Crystal	Space group	Case	Method	Remark	Result
CaCoGe	P4/nmm	at 6 GPa	PET-OMAD-S (machine-learned potential)	-	modulus of rigidity (Hill average) 47.02 GPa; VRH Young's modulus 121.1 GPa; elastic modulus C11 176.1 GPa; elastic modulus C12 67.96 GPa; elastic modulus C13 71.65 GPa; elastic modulus C33 106.6 GPa
monoclinic Cu2HgSiTe3S	Pc	-	PET-MAD-S 1.6+D3(BJ) (machine-learned potential)	-	modulus of rigidity (Hill average) 20.47 GPa; VRH Young's modulus 54.56 GPa; Poisson's ratio (Voigt–Reuss–Hill average) 0.333; longitudinal wave speed cL in a polycrystal 3.594 km s⁻¹; transverse wave speed cT in a polycrystalline solid 1.799 km s⁻¹; Debye temperature from elastic constants 204.7 K
cubic TiNbCo4	F-43m	-	MACE-MPA-0 (machine-learned potential)	-	modulus of rigidity (Hill average) 67.00 GPa; VRH Young's modulus 181.1 GPa; elastic modulus C11 278.5 GPa; elastic modulus C12 165.1 GPa; elastic modulus C44 74.90 GPa; Poisson's ratio (Voigt–Reuss–Hill average) 0.351
B2PSb	I-42d	on the lattice of B2PAs	GGA-PBEsol	-	modulus of rigidity (Hill average) 137.1 GPa; VRH Young's modulus 341.7 GPa; elastic modulus C11 357.4 GPa; elastic modulus C12 157.6 GPa; elastic modulus C13 158.6 GPa
trigonal RbMgCrCl6	P312	-	PET-OMat-S (machine-learned potential)	-	modulus of rigidity (Hill average) 8.67 GPa; VRH Young's modulus 22.40 GPa; elastic modulus C11 40.38 GPa; elastic modulus C12 15.24 GPa; elastic modulus C13 10.39 GPa; elastic modulus C33 20.46 GPa
InIrF6	R-3	-	DFT-LDA	-	modulus of rigidity (Hill average) 23.74 GPa; VRH Young's modulus 63.87 GPa; elastic modulus C11 92.98 GPa; elastic modulus C12 47.05 GPa; elastic modulus C13 62.24 GPa
rhombohedral SrHgS2O8	R-3	-	r²SCAN	-	modulus of rigidity (Hill average) 21.21 GPa; VRH Young's modulus 57.32 GPa; elastic modulus C11 106.9 GPa; elastic modulus C12 57.20 GPa; elastic modulus C13 48.73 GPa
tetragonal HfTi2Zn3	P4/mmm	-	r²SCAN	-	modulus of rigidity (Hill average) 53.77 GPa; VRH Young's modulus 141.0 GPa; elastic modulus C11 151.4 GPa; elastic modulus C12 109.4 GPa; elastic modulus C13 110.9 GPa; elastic modulus C33 153.1 GPa
hexagonal ordered Hg0.5Mg0.5Te	P6_3mc	-	GGA-PBEsol	-	modulus of rigidity (Hill average) 12.27 GPa; VRH Young's modulus 33.30 GPa; elastic modulus C11 58.43 GPa; elastic modulus C12 33.75 GPa; elastic modulus C13 26.27 GPa
orthorhombic BaAg2HfSe4	I222	-	PET-OMAD-S (machine-learned potential)	-	modulus of rigidity (Hill average) 9.40 GPa; VRH Young's modulus 25.89 GPa; Poisson's ratio (Voigt–Reuss–Hill average) 0.378; longitudinal wave speed cL in a polycrystal 2.706 km s⁻¹; transverse wave speed cT in a polycrystalline solid 1.200 km s⁻¹; Debye temperature from elastic constants 134.5 K
tetragonal RuCoSi	P4/nmm	-	r²SCAN	doubtful	modulus of rigidity (Hill average) 85.94 GPa; VRH Young's modulus 228.5 GPa; elastic modulus C11 302.8 GPa; elastic modulus C12 214.8 GPa; elastic modulus C13 171.5 GPa; elastic modulus C33 296.8 GPa
tetragonal Co2NiGa	P4/mmm	-	PET-OMat-S (machine-learned potential)	doubtful: the cell is unstable against strain in DFT	modulus of rigidity (Hill average) 56.90 GPa; VRH Young's modulus 153.7 GPa; elastic modulus C11 215.5 GPa; elastic modulus C12 175.8 GPa; elastic modulus C13 140.6 GPa; elastic modulus C33 209.3 GPa
trigonal Al6N4PAs	P3m1	using the Ga6N4PAs cell parameters	SevenNet-0 (machine-learned potential)	doubtful: it relaxed to a cell whose proportions differ from the given one's by over 8%	modulus of rigidity (Hill average) 45.20 GPa; VRH Young's modulus 114.5 GPa; elastic modulus C11 131.8 GPa; elastic modulus C12 34.39 GPa; elastic modulus C13 61.47 GPa; elastic modulus C33 179.9 GPa
CdSnSTe	P1	-	PET-OMat-S (machine-learned potential)	-	modulus of rigidity (Hill average) 8.09 GPa; VRH Young's modulus 21.25 GPa; highest Gamma-point phonon wavenumber of the calculated cell 250.5 1/cm; relative energy vs. P21/m ordering 3.686 meV/atom; Poisson's ratio (Voigt–Reuss–Hill average) 0.313; longitudinal wave speed cL in a polycrystal 2.260 km s⁻¹
SnPtS4	C2/m	on the lattice of SnPtSe4	rev-vdW-DF2	-	modulus of rigidity (Hill average) 18.54 GPa; VRH Young's modulus 41.58 GPa; Poisson's ratio (Voigt–Reuss–Hill average) 0.121
BeSnPBi	Cc	-	r²SCAN	-	modulus of rigidity (Hill average) 38.30 GPa; VRH Young's modulus 94.40 GPa; Poisson's ratio (Voigt–Reuss–Hill average) 0.232; longitudinal wave speed cL in a polycrystal 4.218 km s⁻¹; transverse wave speed cT in a polycrystalline solid 2.491 km s⁻¹; Debye temperature from elastic constants 282.0 K
tetragonal CdCoO2	P4/nmm	-	SevenNet-l3i5 (machine-learned potential)	not the ground state	modulus of rigidity (Hill average) 38.57 GPa; VRH Young's modulus 106.4 GPa; elastic modulus C11 197.7 GPa; elastic modulus C12 126.2 GPa; elastic modulus C13 116.3 GPa; elastic modulus C33 209.0 GPa
monoclinic Ni2Co3Pd2	C2/m	-	EAM (force field)	-	modulus of rigidity (Hill average) 54.21 GPa; VRH Young's modulus 146.6 GPa; Poisson's ratio (Voigt–Reuss–Hill average) 0.352; longitudinal wave speed cL in a polycrystal 4.934 km s⁻¹; transverse wave speed cT in a polycrystalline solid 2.355 km s⁻¹; Debye temperature from elastic constants 341.6 K
tetragonal BeHgSiSe4	I-4	using the BeHgGeSe4 cell parameters	r²SCAN	-	modulus of rigidity (Hill average) 24.62 GPa; VRH Young's modulus 61.47 GPa; elastic modulus C11 63.05 GPa; elastic modulus C12 25.56 GPa; elastic modulus C13 32.15 GPa
Sc5Mn4Cu	P4/mmm	-	SevenNet-0 (machine-learned potential)	-	modulus of rigidity (Hill average) 16.79 GPa; VRH Young's modulus 46.05 GPa; elastic modulus C11 83.16 GPa; elastic modulus C12 38.86 GPa; elastic modulus C13 50.30 GPa; elastic modulus C33 94.78 GPa
NbAu6Ni	P4/mmm	-	PET-OMat-S (machine-learned potential)	-	modulus of rigidity (Hill average) 18.47 GPa; VRH Young's modulus 53.18 GPa; elastic modulus C11 157.9 GPa; elastic modulus C12 146.8 GPa; elastic modulus C13 137.0 GPa; elastic modulus C33 172.8 GPa
orthorhombic La4Y4SnGe3C2	Amm2	-	MACE-MPA-0 (machine-learned potential)	-	modulus of rigidity (Hill average) 36.32 GPa; VRH Young's modulus 90.16 GPa; Poisson's ratio (Voigt–Reuss–Hill average) 0.241; longitudinal wave speed cL in a polycrystal 4.311 km s⁻¹; transverse wave speed cT in a polycrystalline solid 2.518 km s⁻¹; Debye temperature from elastic constants 279.5 K
cubic YAgCuIn	F-43m	-	PET-OMat-S (machine-learned potential)	-	modulus of rigidity (Hill average) 26.83 GPa; VRH Young's modulus 72.11 GPa; elastic modulus C11 99.16 GPa; elastic modulus C12 65.86 GPa; elastic modulus C44 36.94 GPa; Poisson's ratio (Voigt–Reuss–Hill average) 0.344
orthorhombic TaPt6Pb	Cmmm	Cmmm ordered phase	PET-OMat-S (machine-learned potential)	-	modulus of rigidity (Hill average) 55.50 GPa; VRH Young's modulus 152.1 GPa; highest Gamma-point phonon wavenumber of the calculated cell 162.6 1/cm; relative energy vs. P4/mmm ordering 55.19 meV/atom; Poisson's ratio (Voigt–Reuss–Hill average) 0.370; longitudinal wave speed cL in a polycrystal 3.737 km s⁻¹